First-principles data

[r²SCAN] ZnTe (F-43m) with Ga on 3.12% of the Zn sites (5.6×10²⁰ cm⁻³), periodic array of neutral dopants, at the undoped r2SCAN+rVV10 lattice, no spin-orbit coupling (remark: not checked against measurements; its carriers are neither clearly free nor bound): theoretical mean energy of the majority-spin Ga s level in the gap (above the valence band edge) = 1.58 eV, theoretical bottom of the majority-spin Ga s level in the gap (above the valence band edge) = 1.25 eV, theoretical top of the majority-spin Ga s level in the gap (above the valence band edge) = 1.66 eV, filling of the majority-spin Ga s level in the gap = 97 %, share on Ga of the majority-spin Ga s level in the gap = 30 %